First-principles data

compound  space group  case  method  remark  result
4H-carborundum  -  Au_Si defect, 4H polytype, hexagonal silicon site, q = -1, 2 unpaired spins, without phonon-carrier scattering, orientation-averaged  PBEsol (partly with r2SCAN force constants) + T-matrix and Boltzmann transport  the same calculation in r2SCAN missed its lab check on dopants that give free carriers; the defect's scattering is probably a little low; leaves out scattering by the defect's spin or reorientation; from a small supercell, whose images affect the defect strongly; rough, as its distortion may be an artifact of one k-point; the force constants are rough; sensitive to a small gap between the defect's levels  defect concentration n_d that lowers κ_L by 10% at 300 K 9.1e+17 cm⁻³; defect concentration n_d that lowers κ_L by 50% at 300 K 1.8e+19 cm⁻³
Ir(111) with a quarter monolayer of O adsorbed at fcc hollows in a (2×2) pattern  -  C atom (in C2F3O2; bonded to 3 F and C) of reacted CF3COOH (split into C2F3O2 (on Ir) and H (on O)), surface coverage 0.98 nm⁻²  PBEsol ΔSCF on r2SCAN+rVV10 geometries  not checked against measurements; other products may be lower  C 1s core-level shift (CLS) referenced to C with 3 F and one C as neighbors in the free CF3COOH molecule, with the surface's pre-adsorption work function added -1.57 eV
W (110), bare  -  reaction C4H9* → C4H8 + H* at a full inhibitor layer of butanethiol (bound by BuSH → C4H9* + S* + ½ H2; 2.7 per nm²), surface cell area 1.48 nm²  transition-state theory on rev-vdW-DF2//r2SCAN+rVV10  r2SCAN+rVV10 missed its lab check on layers' densities and losses  Arrhenius E_a,fwd at 250 °C 0.17 eV; log10 of the forward rate constant in s⁻¹ at 250 °C 11.6; log10 of the rate constant of the reverse reaction in s⁻¹ at 250 °C 11.0; activation energy from the local Arrhenius slope for gaseous product desorption at 250 °C 1.09 eV; decadic logarithm of the rate constant for release of the gaseous product from the surface in s⁻¹ at 250 °C 7.9
a-In2O3 containing one V_O  -  average of all samples  HSE06 (relaxed in HSE06)  a learned potential made the glass; not checked against measurements; the RPA puts such levels lower in energy; some of its traps are shallow in r2SCAN, and may ionise in a larger cell  energy of the conduction band minimum relative to the (+2/0) transition level, between each charge state's most favourable site -0.58 eV
indium gallium zinc oxide (InGaZnO4)  P2/m, no. 10  V_Zn defect, ordered-cation model, N↑ − N↓ equivalent to 1 μB at q = +1 and 0 μB at q = 0  DD-r2SCAN  one charge is never the lowest (negative U)  configuration coordinate displacement ΔQ for the +1/0 transition 3.30 amu^½ Å; maximum atomic displacement between charge states +1 and 0 0.29 Å
SiH(GeH3)(SiH3)-SiH3/H2O etch reaction (SiGe cluster model, Si-Si bond breaking, aqueous)  -  pure water, 3 explicit water molecules added, direct reaction, no adduct formed  ωB97M-V/SMD//B3LYP-D4  this method missed its lab check  overall free-energy barrier ΔG‡ (25 °C, largest climb from the reactants or any earlier minimum) 143.0 kJ/mol; per-bond log10 TST rate (rate in s⁻¹) in water alone at T = 25 °C -12.3
aluminium nitride (AlN)  -  Ni_Al defect, total magnetic moment 2 μB for q = -1 and 1 μB for q = -2  DFT-r2SCAN  such barriers missed their lab check, and real ones can be far lower  nonradiative electron capture barrier in the Marcus approximation, charge state -1 before capture 0.00 eV
short-circuited metal-ferroelectric-metal capacitor of P4mm BaTiO3(001) with RuO2-terminated SrRuO3(001) as the metal  -  9 cation planes thick, ending in BaO, cubic perovskite SrRuO3 strained to fit the film, abrupt single-domain model, polarity named as it started  PBEsol on r2SCAN+rVV10 geometries  not checked against measurements; the film is so thin that its interfaces distort its middle; the film lost most of its polarization as it relaxed  out-of-plane electric field E_z inside the film (negative if antiparallel to P) -0.4 MV/cm